Q: What does r²SCAN+rVV10 give for (SnO$_2$)$_{0.595}$(In$_2$O$_3$)$_{0.107}$(SiO$_2$)$_{0.214}$(Ga$_2$O$_3$)$_{0.083}$ glass (remark: a learned potential made the glass; this method failed its lab check; its conductivities tend to be low)?
A: The κ$_{AF}$ at 100 K is 0.394 W/mK, the κ$_{AF}$ at 150 K is 0.524 W/mK, the κ$_{AF}$ at 200 K is 0.613 W/mK, the κ$_{AF}$ at 250 K is 0.675 W/mK, the κ$_{AF}$ at 400 K is 0.773 W/mK and the κ$_{AF}$ at 500 K is 0.803 W/mK.